Within ωB97M-V//ωB97X-D3(BJ), gaseous Cu(MeCp)2 (name: bis(methylcyclopentadienyl)copper) is found to have a proportion of C 2p character in the extra electron's orbital in the optimised anion structure of 72 %, a proportion of Cu 3d character in the extra electron's orbital in the optimised anion structure of 24 % and a r_rms of the extra electron's orbital in the relaxed anion of 2.1 angstrom.